Calculations on H3NiYb in No. 221 with DFT-r2SCAN yield a bulk modulus of 115 GPa.